DFT results

Task: estimate the B2GP-PLYP-D3(BJ)//ωB97X-D3(BJ) result for the gas-phase bond fission of TiF2 yielding TiF + F (remark: not checked against measurements).
Answer: bond strength (BDE, 0 K) 6.45 eV

Task: estimate the DD-r2SCAN result for a single vacancy (V_Si) in Si (minimum-energy configuration at every charge state).
Answer: principal value of the isotropic elastic dipole tensor, P, for q = +2 and EF = E_VBM (positive = expansive) -2.3 eV

Task: estimate the transition-state theory on r2SCAN+rVV10 result for the reaction SiH2Cl2(g) → SiH2Cl* + Cl* (dissociative adsorption) at the two atoms of one dimer (bare Si and bare Si) on H-precovered Si(001)-(2×1), reaction site excepted, with one Sb atom as the nearest non-bonded top-layer neighbour of like type (Sb with no H attached, in-plane cell area 2.36 nm2) (remark: this method missed its lab check on barriers).
Answer: log10(rate/s⁻¹) per free site from the gas at 1 Torr, 400 °C 3.3, log10(rate/s⁻¹) per free site from the gas at 1 Torr, 600 °C 2.9, log10(rate/s⁻¹) per free site from the gas at 1 Torr, 800 °C 2.6, log10(rate/s⁻¹) per free site from the gas at 1 Torr, 1000 °C 2.5, log10 of the surface reaction rate constant in s⁻¹, starting from the adsorbed state, at 400 °C 11.5 and log10 of the surface reaction rate constant in s⁻¹, starting from the adsorbed state, at 600 °C 11.6

Task: estimate the r²SCAN result for filled skutterudite LaPt4Ge12 (after r2SCAN structural relaxation).
Answer: average carrier speed at the Fermi level 4.50 ×10⁵ m/s

Task: estimate the HSE06 ΔSCF on r2SCAN geometries result for an O atom (neighbours Zn at 1.97 Å (which has 4 O), Zn at 1.98 Å (4 O), Zn at 2.00 Å (3 O), In at 2.14 Å (5 O); 3.66 Å from the defect) at an O vacancy (charge 0; the missing O was bonded to 1 In and 3 Zn; nearest metals Zn at 1.6 Å, Zn at 1.7 Å, In at 2.2 Å, Zn at 2.6 Å and Zn at 3.1 Å) in amorphous In-Zn mixed oxide with a molar In-to-Zn ratio of 1:5 (remark: not checked against measurements; a learned potential made the glass).
Answer: ΔBE(O 1s) relative to the O mean in the defect-free film 0.55 eV

Task: estimate the a collision-limit estimate on CCSD(T)//PBE0-D3(BJ) result for the gas-phase reaction SiCl3(OSiH3) → SiCl3 + OSiH3 (remark: not checked against measurements).
Answer: log₁₀ of the upper-bound high-pressure-limit rate coefficient in s⁻¹ at 200 °C -44.1, log₁₀ of the upper-bound high-pressure-limit rate coefficient in s⁻¹ at 300 °C -33.1 and log₁₀ of the upper-bound high-pressure-limit rate coefficient in s⁻¹ at 400 °C -25.3

Q: What does r2SCAN+rVV10 give for a substrate-free ZrO2 film 10 cation layers thick, cut parallel to the (-111) plane of the monoclinic P21/c crystal (no adsorbates) (remark: the same calculation in HSE06 missed its lab check; the k-mesh can miss a band edge)?
A: The ionization energy from the bulk VBM averaged over both surfaces is 7.17 eV.

Q: What does r2SCAN+rVV10 give for BF3 on p(2×1)-O/Mo(110), 0.5 ML O in threefold hollows (not dissociated, surface concentration 0.89E14 cm-2)?
A: The closest bonding distance of adsorbate F to surface Mo is 2.22 angstrom, the closest bonding distance of adsorbate B to surface O is 1.53 angstrom and the maximum change in B–F bond length upon adsorption is 0.183 angstrom.